Computed values

Sc3Co2Ge3 [Cmcm, orthorhombic] by r²SCAN → EFG Vzz (Co) -4.99 ×10²¹ V/m², EFG asymmetry parameter η at the Co site 0.92, magnitude of the Co quadrupole coupling constant 50.7 MHz, highest nuclear quadrupole resonance frequency of cobalt 9.87 MHz
LaCu2InO4 [P-3m1, trigonal] by r²SCAN → mean Bader basin volume V_Bader of La 18.2 Å³, mean Bader basin volume V_Bader of Cu 19.9 Å³, mean Bader basin volume V_Bader of In 13.8 Å³, mean Bader basin volume V_Bader of O 14.1 Å³
Pd2ZnBi [P4/mmm, tetragonal] by r²SCAN → absorption cross section per particle volume (C_abs/V) for a small sphere immersed in water, 400 to 700 nm 16 μm²/μm³, absorption cross section per particle volume (C_abs/V) for a small sphere immersed in water, 700 to 1350 nm 4.1 μm²/μm³
Hf2ZrNiPd3As4 [Pm, monoclinic] by r²SCAN → mean Bader basin volume V_Bader of Hf 13.7 Å³, mean Bader basin volume V_Bader of Zr 13.9 Å³, mean Bader basin volume V_Bader of Ni 13.5 Å³, mean Bader basin volume V_Bader of Pd 18.3 Å³, mean Bader basin volume V_Bader of As 20.9 Å³
RbAg2TaCl8 [P-1, triclinic] by r2SCAN+rVV10 → EFG Vzz (Ta) 5.76 ×10²¹ V/m², EFG asymmetry parameter η at the Ta site 0.08, magnitude of the Ta quadrupole coupling constant 441 MHz, highest nuclear quadrupole resonance frequency of tantalum 94.5 MHz
CrFeNi2 [P4/mmm] by r²SCAN → interband contribution to ε2 at 3 eV 19, interband contribution to ε2 at 5 eV 5.6
Sc(TeO3)F [Pnna, orthorhombic] by r²SCAN → average QTAIM charge of Sc 2.20 e, average QTAIM charge of Te 2.42 e, average QTAIM charge of O -1.28 e, average QTAIM charge of F -0.79 e
ScRu2Ge2 [I4/mmm] by r²SCAN → unscreened plasma energy of the conduction electrons 4.27 eV, minimum principal-axis bare plasma energy ħω_p,min 3.79 eV, ħω of the lowest plasmon 17.95 eV, αs (opaque sample) 49 %, visible transmittance T_vis at a film thickness of 10 nm 30 %, width of the hyperbolic frequency range 0.00 eV
Bi2CdO2Se2 [P42/nmc] by r2SCAN shifted to the HSE06 gap → refractive index for 589 nm light polarised normal to the c axis 3.52, nc(589 nm) 3.09
TiNiRh4Zn2 [P4/mmm, tetragonal] by r²SCAN → worst-axis resistivity scaling figure of merit ρ0 × λ 38.2 ×10⁻¹⁶ Ω m², spin polarization P of the electric current 44 %
Cs2RbTiF6 [P-1, triclinic] by r2SCAN+U → valence band edge splitting ΔEv between spin channels 4.58 eV, E_CBM(opposite spin) − E_CBM 0.64 eV
SrBi2SnO6 [R3] by r2SCAN with spin–orbit coupling → valence-band spin-splitting energy 27 meV, coefficient α of the SOC-induced valence-band spin splitting 0.15 eV Å, spin-splitting energy ΔE (CB) 460 meV
NaV4O10 [P-1, triclinic] by r2SCAN+U → electron effective mass at 5° from [110] 7.0 m₀, electron effective mass at 5° from [1−10] 27 m₀
CdI2-type TiCl2 [P-3m1, trigonal] by r2SCAN+U+rVV10 → magnetization M 0.00 μB per atom
InSbS3 [C2/m, monoclinic] by r2SCAN+rVV10 → mh* (DOS) 1.9 m₀, 300 K effective density of valence-band states NV 6.5e+19 cm^-3, E(VB) − E(VB−1) 0.68 eV
Ba3BiRu2O9 [P-3m1, trigonal] by r²SCAN → mean Bader basin volume V_Bader of Ba 22.2 Å³, mean Bader basin volume V_Bader of Bi 15.2 Å³, mean Bader basin volume V_Bader of Ru 10.3 Å³, mean Bader basin volume V_Bader of O 12.7 Å³
Cs2Ac2PaS6 [C2/m] by r2SCAN+rVV10 shifted to the HSE06 gap → RI (λ = 589 nm, ⊥ ab plane) 2.00, refractive index along the b axis at 589 nm 2.21, index of refraction for a-polarized light (589 nm) 2.23
RbCd4P3 [R-3m, rhombohedral] by r2SCAN+rVV10 shifted to the HSE06 gap → computed absorption edge offset above Eg 0.05 eV, photon energy hν at the 10 per micron onset of direct absorption 2.08 eV, coefficient of direct absorption for 589 nm light 12 per μm, η_max of an ideal 0.5 μm thick solar cell (direct transitions only) 16.3 %
K2Ac2Zr3O10 [I4/mmm, tetragonal] by HSE06 → computed bandgap energy 4.94 eV
TiCoRuAl [F-43m] by r²SCAN → bulk modulus 216 GPa
NaLiLu2F8 [Cmcm, orthorhombic] by r2SCAN shifted to the HSE06 gap → photon energy hν at the 1 per micron onset of direct absorption 9.82 eV, computed absorption edge offset above Eg 0.28 eV, photon energy hν at the 10 per micron onset of direct absorption 10.80 eV, coefficient of direct absorption for 589 nm light 0.00 per μm, η_max of an ideal 0.5 μm thick solar cell (direct transitions only) 0.0 %
Y8SiAs4S3 [R-3m, rhombohedral] by r²SCAN → bulk modulus 84 GPa
MgFe2O4 [P4_122, tetragonal] by r2SCAN+U shifted to the HSE06 gap → photon energy hν at the 1 per micron onset of direct absorption 3.71 eV, computed absorption edge offset above Eg 0.33 eV, photon energy hν at the 10 per micron onset of direct absorption 3.85 eV, coefficient of direct absorption for 589 nm light 0.00 per μm, η_max of an ideal 0.5 μm thick solar cell (direct transitions only) 0.6 %
Mg3Cr4(PO4)6 [P-1] by HSE06 → computed smallest direct gap 4.36 eV
Sr2SiN2 [Cmce, orthorhombic] by r²SCAN → elastic stiffness C44 40.2 GPa, elastic stiffness C55 8.3 GPa, elastic stiffness C66 44.5 GPa
Co2ZnSi [Fm-3m, cubic] by r²SCAN → elastic stiffness C11 309 GPa, elastic stiffness C12 166 GPa, elastic stiffness C44 127 GPa
CrIrAl5 [P4/mmm, tetragonal] by r²SCAN → interband contribution to ε2 at 3 eV 13, interband contribution to ε2 at 5 eV 10
Sc3MnRh4 [P4/mmm] by r²SCAN → worst-axis resistivity scaling figure of merit ρ0 × λ 21.2 ×10⁻¹⁶ Ω m², spin polarization P of the electric current 3 %
C4H5AgN2 [P2_1/c, monoclinic] by r2SCAN+rVV10 → bulk modulus 24 GPa
La7Ir5In6Ge3 [P-6] by r²SCAN → volume per atom 24.3 Å³/atom
C10H18N2O6Zn2 [P2_1/c, monoclinic] by r2SCAN+rVV10 → mean Bader basin volume V_Bader of N 8.7 Å³, mean Bader basin volume V_Bader of H 5.3 Å³, mean Bader basin volume V_Bader of Zn 11.1 Å³, mean Bader basin volume V_Bader of C 7.0 Å³, mean Bader basin volume V_Bader of O 15.9 Å³
Mg2MnSbO6 [P1, triclinic] by r2SCAN+U → mean Bader basin volume V_Bader of Mg 4.7 Å³, mean Bader basin volume V_Bader of Mn 8.1 Å³, mean Bader basin volume V_Bader of Sb 9.1 Å³, mean Bader basin volume V_Bader of O 13.3 Å³